{"compound": "aqueous complexation of [Fe(H2O)6]²⁺ by C2H7NO yielding [Fe(C2H7NO)(H2O)4]²⁺ + 2 H2O", "system": "ligand, in any protonation state: ethanolamine", "method": "ωB97M-V/SMD//B3LYP-D4 with no outer waters", "remark": "this method missed its lab check; the method's mean absolute error on like measurements is 8.1 log units", "log10 of the binding constant at 25 °C": 5.7, "standard Gibbs energy of reaction at 25 °C [kJ/mol]": -32.3}
{"compound": "conversion of [Cu(NH3)(H2O)2]⁺ plus NH3 to [Cu(NH3)2]⁺ plus 2 H2O in aqueous medium", "method": "ωB97M-V/SMD//B3LYP-D4 with 12 explicit outer waters", "remark": "this method missed its lab check; the method's mean absolute error on like measurements is 1.8 log units", "log10 of the binding constant at 25 °C": 5.8, "standard Gibbs energy of reaction at 25 °C [kJ/mol]": -33.4}
{"compound": "[Ni(H2O)6]²⁺ + C3H3NS ⇌ [Ni(C3H3NS)(H2O)5]²⁺ + H2O in water", "system": "ligand, in any protonation state: thiazole", "method": "ωB97M-V/SMD//B3LYP-D4 with 12 explicit outer waters", "remark": "this method missed its lab check; the method's mean absolute error on like measurements is 1.8 log units", "log10 of the binding constant at 25 °C": 5.8, "standard Gibbs energy of reaction at 25 °C [kJ/mol]": -33.2}
{"compound": "the aqueous equilibrium [Zn(H2O)6]²⁺ + I⁻ ⇌ [ZnI(H2O)5]⁺ + H2O", "method": "ωB97M-V/SMD//B3LYP-D4 with 12 explicit outer waters", "remark": "this method missed its lab check; the method's mean absolute error on like measurements is 1.8 log units", "log10 of the binding constant at 25 °C": -0.1, "standard Gibbs energy of reaction at 25 °C [kJ/mol]": 0.8}
{"compound": "complex formation in water (SO4²⁻ + [Cr(H2O)6]³⁺ ⇌ [Cr(SO4)(H2O)5]⁺ + H2O)", "system": "ligand, in any protonation state: sulfate", "method": "PBE0-D3(BJ)/SMD//B3LYP-D4 with 12 explicit outer waters", "remark": "the same calculation in ωB97M-V/SMD missed its lab check; the method's mean absolute error on like measurements is 2.2 log units; a structure keeps a stray imaginary mode", "log10 of the binding constant at 25 °C": 7.8}
{"compound": "displacement of 2 H2O from aqueous [In(H2O)6]³⁺ by one C7H3NO4²⁻ ion to form [In(C7H3NO4)(H2O)4]⁺", "system": "ligand, in any protonation state: dipicolinate", "method": "r²SCAN-D4/SMD//B3LYP-D4 with 12 explicit outer waters", "remark": "the same calculation in ωB97M-V/SMD missed its lab check; the method's mean absolute error on like measurements is 1.9 log units; a structure keeps a stray imaginary mode", "log10 of the binding constant at 25 °C": 17.1}
{"compound": "the aqueous equilibrium [Fe(NH3)3(H2O)3]³⁺ + NH3 ⇌ [Fe(NH3)4(H2O)2]³⁺ + H2O", "method": "LC-ωPBE-D3(BJ)/SMD//B3LYP-D4 with no outer waters", "remark": "the same calculation in ωB97M-V/SMD missed its lab check; the method's mean absolute error on like measurements is 8.8 log units", "log10 of the binding constant at 25 °C": 5.4}
{"compound": "[Zn(NH2OH)(H2O)5]²⁺ + NH2OH ⇌ [Zn(NH2OH)2(H2O)4]²⁺ + H2O in water", "system": "ligand, in any protonation state: hydroxylamine", "method": "PBE0-D3(BJ)/SMD//B3LYP-D4 with no outer waters", "remark": "the same calculation in ωB97M-V/SMD missed its lab check; the method's mean absolute error on like measurements is 8.8 log units; a structure keeps a stray imaginary mode", "log10 of the binding constant at 25 °C": 2.9}
{"compound": "formation of the neutral complex [Cu(C6H4O2)(H2O)2] from [Cu(H2O)6]²⁺ and C6H4O2²⁻ with release of 4 H2O in aqueous solution", "system": "ligand, in any protonation state: catecholate", "method": "PBE0-D3(BJ)/SMD//B3LYP-D4 with 12 explicit outer waters", "remark": "the same calculation in ωB97M-V/SMD missed its lab check; the method's mean absolute error on like measurements is 2.2 log units; a ligand is largely a radical, so the oxidation state is only formal", "log10 of the binding constant at 25 °C": 15.7}
{"compound": "[Cu(H2O)6]²⁺ + NH2OH ⇌ [Cu(NH2OH)(H2O)5]²⁺ + H2O in water", "system": "ligand, in any protonation state: hydroxylamine", "method": "PBE0-D3(BJ)/SMD//B3LYP-D4 with no outer waters", "remark": "the same calculation in ωB97M-V/SMD missed its lab check; the method's mean absolute error on like measurements is 8.8 log units", "log10 of the binding constant at 25 °C": 6.2}
{"compound": "complexation equilibrium [Cu(H2O)6]²⁺ + C6H5O⁻ ⇌ [Cu(C6H5O)(H2O)5]⁺ + H2O in water", "system": "ligand, in any protonation state: phenolate", "method": "PBE0-D3(BJ)/SMD//B3LYP-D4 with no outer waters", "remark": "the same calculation in ωB97M-V/SMD missed its lab check; the method's mean absolute error on like measurements is 8.8 log units", "log10 of the binding constant at 25 °C": 12.2}
{"compound": "[Fe(H2O)6]²⁺ + C3H4N2 ⇌ [Fe(C3H4N2)(H2O)5]²⁺ + H2O in water", "system": "ligand, in any protonation state: imidazole", "method": "ωB97M-V/SMD//B3LYP-D4 with no outer waters", "remark": "this method missed its lab check; the method's mean absolute error on like measurements is 8.1 log units", "log10 of the binding constant at 25 °C": 2.8, "standard Gibbs energy of reaction at 25 °C [kJ/mol]": -15.8}
{"compound": "the aqueous equilibrium [Cu(H2O)6]²⁺ + NO3⁻ ⇌ [Cu(NO3)(H2O)5]⁺ + H2O", "system": "ligand, in any protonation state: nitrate", "method": "PBE0-D3(BJ)/SMD//B3LYP-D4 with 12 explicit outer waters", "remark": "the same calculation in ωB97M-V/SMD missed its lab check; the method's mean absolute error on like measurements is 2.2 log units", "log10 of the binding constant at 25 °C": 1.8}
{"compound": "[Cu(NO3)(H2O)3](aq) + NO3⁻(aq) ⇌ [Cu(NO3)2(H2O)2]⁻(aq) + H2O", "system": "ligand, in any protonation state: nitrate", "method": "ωB97M-V/SMD//B3LYP-D4 with no outer waters", "remark": "this method missed its lab check; the method's mean absolute error on like measurements is 8.1 log units", "log10 of the binding constant at 25 °C": 0.0, "standard Gibbs energy of reaction at 25 °C [kJ/mol]": -0.1}
{"compound": "ligand substitution reaction [Fe(H2O)6]³⁺ + CH4N2O → [Fe(CH4N2O)(H2O)5]³⁺ + H2O in water", "system": "ligand, in any protonation state: urea", "method": "PBE0-D3(BJ)/SMD//B3LYP-D4 with 12 explicit outer waters", "remark": "the same calculation in ωB97M-V/SMD missed its lab check; the method's mean absolute error on like measurements is 2.2 log units", "log10 of the binding constant at 25 °C": 3.2}
{"compound": "ligand substitution reaction [Ga(C3H4N2)(H2O)5]³⁺ + C3H4N2 → [Ga(C3H4N2)2(H2O)4]³⁺ + H2O in water", "system": "ligand, in any protonation state: imidazole", "method": "ωB97M-V/C-PCM//B3LYP-D4 with no outer waters", "remark": "the same calculation in ωB97M-V/SMD missed its lab check", "log10 of the binding constant at 25 °C": 7.8}
{"compound": "aqueous complexation of the [Ag(H2O)4]⁺ cation by the C6H4N3⁻ anion to produce [Ag(C6H4N3)(H2O)] + 3 H2O", "system": "ligand, in any protonation state: benzotriazole", "method": "ωB97M-V/SMD//B3LYP-D4 with 12 explicit outer waters", "remark": "this method missed its lab check; the method's mean absolute error on like measurements is 1.8 log units", "log10 of the binding constant at 25 °C": 3.0, "standard Gibbs energy of reaction at 25 °C [kJ/mol]": -17.0}
{"compound": "aqueous complexation of the [Ag(H2O)5]⁺ cation by the NO3⁻ anion to produce [Ag(NO3)(H2O)3] + 2 H2O", "system": "ligand, in any protonation state: nitrate", "method": "PBE0-D3(BJ)/SMD//B3LYP-D4 with no outer waters", "remark": "the same calculation in ωB97M-V/SMD missed its lab check; the method's mean absolute error on like measurements is 8.8 log units; a structure keeps a stray imaginary mode", "log10 of the binding constant at 25 °C": 1.7}
{"compound": "the aqueous equilibrium [La(H2O)9]³⁺ + C6H4O2²⁻ ⇌ [La(C6H4O2)(H2O)7]⁺ + 2 H2O", "system": "ligand, in any protonation state: catecholate", "method": "r²SCAN-D4/SMD//B3LYP-D4 with no outer waters", "remark": "the same calculation in ωB97M-V/SMD missed its lab check; the method's mean absolute error on like measurements is 8.8 log units", "log10 of the binding constant at 25 °C": 20.3}
{"compound": "[Co(H2O)6]3+ + Cl- = [CoCl(H2O)5]2+ + H2O (aqueous)", "method": "LC-ωPBE-D3(BJ)/SMD//B3LYP-D4 with no outer waters", "remark": "the same calculation in ωB97M-V/SMD missed its lab check; the method's mean absolute error on like measurements is 8.8 log units", "log10 of the binding constant at 25 °C": 15.6}
{"compound": "aqueous complexation of [Cd(H2O)7]²⁺ by NH2OH yielding [Cd(NH2OH)(H2O)5]²⁺ + 2 H2O", "system": "ligand, in any protonation state: hydroxylamine", "method": "ωB97M-V/SMD//B3LYP-D4 with 12 explicit outer waters plus a DLPNO-CCSD(T) correction found without them", "remark": "the same calculation in ωB97M-V/SMD missed its lab check; the method's mean absolute error on like measurements is 2.3 log units", "log10 of the binding constant at 25 °C": 3.1}
{"compound": "the aqueous equilibrium [Cd(H2O)7]²⁺ + C3H3N2⁻ ⇌ [Cd(C3H3N2)(H2O)5]⁺ + 2 H2O", "system": "ligand, in any protonation state: pyrazole", "method": "PBE0-D3(BJ)/SMD//B3LYP-D4 with no outer waters", "remark": "the same calculation in ωB97M-V/SMD missed its lab check; the method's mean absolute error on like measurements is 8.8 log units", "log10 of the binding constant at 25 °C": 14.9}
{"compound": "complexation equilibrium [Zn(H2O)6]²⁺ + C2H2N3⁻ ⇌ [Zn(C2H2N3)(H2O)5]⁺ + H2O in water", "system": "ligand, in any protonation state: 1,2,4-triazole", "method": "r²SCAN-D4/SMD//B3LYP-D4 with no outer waters", "remark": "the same calculation in ωB97M-V/SMD missed its lab check; the method's mean absolute error on like measurements is 8.8 log units", "log10 of the binding constant at 25 °C": 9.1}
{"compound": "[In(H2O)6]³⁺(aq) + C6H15NO3(aq) ⇌ [In(C6H15NO3)(H2O)3]³⁺(aq) + 3 H2O", "system": "ligand, in any protonation state: triethanolamine", "method": "ωB97M-V/SMD//B3LYP-D4 with 12 explicit outer waters", "remark": "this method missed its lab check; the method's mean absolute error on like measurements is 1.8 log units", "log10 of the binding constant at 25 °C": 7.4, "standard Gibbs energy of reaction at 25 °C [kJ/mol]": -42.0}
{"compound": "aqueous complexation of the [Ce(HO2)2(H2O)5]⁺ cation by the HO2⁻ anion to produce [Ce(HO2)3(H2O)3] + 2 H2O", "system": "ligand, in any protonation state: peroxide", "method": "ωB97M-V/SMD//B3LYP-D4 with 12 explicit outer waters", "remark": "this method missed its lab check; the method's mean absolute error on like measurements is 1.8 log units", "log10 of the binding constant at 25 °C": 3.9, "standard Gibbs energy of reaction at 25 °C [kJ/mol]": -22.5}
{"compound": "solution equilibrium [Ga(H2O)6]^3+ + C3H5O3^- <=> [Ga(C3H5O3)(H2O)4]^2+ + 2 H2O with water as the solvent", "system": "ligand, in any protonation state: L-lactate", "method": "ωB97M-V/SMD//B3LYP-D4 with no outer waters", "remark": "this method missed its lab check; the method's mean absolute error on like measurements is 8.1 log units", "log10 of the binding constant at 25 °C": 12.9, "standard Gibbs energy of reaction at 25 °C [kJ/mol]": -73.6}
{"compound": "reaction [Ni(H2O)6]²⁺ + HPO4²⁻ ⇌ [Ni(HPO4)(H2O)5] + H2O in aqueous solution", "system": "ligand, in any protonation state: phosphate", "method": "r²SCAN-D4/SMD//B3LYP-D4 with no outer waters", "remark": "the same calculation in ωB97M-V/SMD missed its lab check; the method's mean absolute error on like measurements is 8.8 log units", "log10 of the binding constant at 25 °C": 15.6}
{"compound": "reaction [HfCl5(H2O)]⁻ + Cl⁻ ⇌ [HfCl6]²⁻ + H2O in aqueous solution", "method": "ωB97M-V/C-PCM//B3LYP-D4 with no outer waters", "remark": "the same calculation in ωB97M-V/SMD missed its lab check", "log10 of the binding constant at 25 °C": 3.4}
{"compound": "reaction [Ga(H2O)6]³⁺ + C3H6NO2⁻ ⇌ [Ga(C3H7NO2)(OH)(H2O)4]²⁺ + H2O in aqueous solution", "system": "ligand, in any protonation state: β-alaninate", "method": "PBE0-D3(BJ)/SMD//B3LYP-D4 with no outer waters", "remark": "the same calculation in ωB97M-V/SMD missed its lab check; the method's mean absolute error on like measurements is 8.8 log units", "log10 of the binding constant at 25 °C": 23.8}
{"compound": "the aqueous equilibrium [Co(H2O)6]²⁺ + C5H8NO2⁻ ⇌ [Co(C5H8NO2)(H2O)4]⁺ + 2 H2O", "system": "ligand, in any protonation state: L-prolinate", "method": "LC-ωPBE-D3(BJ)/SMD//B3LYP-D4 with no outer waters", "remark": "the same calculation in ωB97M-V/SMD missed its lab check; the method's mean absolute error on like measurements is 8.8 log units", "log10 of the binding constant at 25 °C": 14.5}
{"compound": "the aqueous equilibrium [Sr(H2O)9]²⁺ + H3SiO4⁻ ⇌ [Sr(H3SiO4)(H2O)6]⁺ + 3 H2O", "system": "ligand, in any protonation state: silicate", "method": "r²SCAN-D4/SMD//B3LYP-D4 with 12 explicit outer waters", "remark": "the same calculation in ωB97M-V/SMD missed its lab check; the method's mean absolute error on like measurements is 1.9 log units", "log10 of the binding constant at 25 °C": -2.5}
{"compound": "reaction of [Ni(H2O)6]²⁺ with C6H4NO2⁻ in water to give [Ni(C6H4NO2)(H2O)4]⁺ and 2 H2O", "system": "ligand, in any protonation state: picolinate", "method": "LC-ωPBE-D3(BJ)/SMD//B3LYP-D4 with no outer waters", "remark": "the same calculation in ωB97M-V/SMD missed its lab check; the method's mean absolute error on like measurements is 8.8 log units", "log10 of the binding constant at 25 °C": 15.1}